DFT results

With RPBE, we obtain for stepped Mo(110) with a single Mo adatom and a close-packed step having Zn at every second edge position (remark: the adatom is metastable, as it's lower once it enters or rearranges the surface; the added element's arrangement is assumed) a total-energy difference, adatom at the base of the step minus adatom on the terrace of -0.537 eV.